V3W5 (Im-3m) | r2SCAN | computed band gap: 0.00 eV
ordered Sr0.5Ba0.5S0.5Se0.5 (R3m) | HSE06 | computed band gap: 3.03 eV
LaZrNi4Ga2 (P-6m2) | HSE06 | computed band gap: 0.00 eV
chalcopyrite silver indium telluride, (100) in-plane biaxial strain of -1.6% | r2SCAN+SOC | computed band gap: 0.37 eV [experiment: unstrained AgInTe2 (chalcopyrite, I-42d): band gap = 0.97 eV (300 K)]